Yb-Mg-Ga compound YbMgGa4 (P-6m2, #187) by r2SCAN => average interband ε₂ between 800 and 2500 nm 32